RPBE run on Mg2Al3InS8 (R-3m) finished: formation energy = -1.06 eV atom⁻¹
r2SCAN run on Ge3 Ni3 Ta1 Ti2 (Amm2) (remark: doubtful: it includes the strain energy of another functional's geometry) finished: formation energy = -0.57 eV atom⁻¹
AM05 run on Al1 As3 Ga4 P2 (R3m) (remark: doubtful: it includes the strain energy of another functional's geometry) finished: formation energy = -0.38 eV atom⁻¹
PBEsol run on RbSbF6 (R-3) finished: formation energy = -2.57 eV atom⁻¹
PBEsol run on Al3 Cu2 (C2/m) finished: formation energy = -0.12 eV atom⁻¹
SevenNet-0 (machine-learned potential) run on Ti2HfCN2 (Imm2) finished: formation energy = -1.54 eV atom⁻¹
PET-OMAD-S (machine-learned potential) run on La1 Sb1 Te1 (P4/nmm) finished: formation energy = -1.14 eV atom⁻¹
PBE run on ThSi2-type barium digermanide (remark: doubtful: it includes the strain energy of another functional's geometry) finished: formation energy = -0.58 eV atom⁻¹
SevenNet-l3i5 (machine-learned potential) run on Hf1 O8 Sn2 Zr1 (P-1) finished: formation energy = -2.50 eV atom⁻¹
LDA run on cubic boron monoarsenide (remark: doubtful: it includes the strain energy of another functional's geometry) finished: formation energy = -0.03 eV atom⁻¹
PBE run on K2 O6 S2 Zn1 (R-3m) finished: formation energy = -1.50 eV atom⁻¹
PBEsol run on Lu3 O3 S3 Y1 (Pm) finished: formation energy = -2.80 eV atom⁻¹
PET-OMat-S+D3(BJ) (machine-learned potential) run on Ga5Sb2P2As (P1) finished: formation energy = -0.23 eV atom⁻¹
r2SCAN run on orthorhombic ruthenium diboride finished: formation energy = -0.31 eV atom⁻¹
PBEsol run on F2 H2 K2 Mg1 (I4/mmm) finished: formation energy = -1.71 eV atom⁻¹
SevenNet-l3i5 (machine-learned potential) run on ilmenite CdTiO3 (R-3) finished: formation energy = -2.27 eV atom⁻¹ [experiment: formation enthalpy = -1186.6 kJ/mol (hexagonal, 298 K)]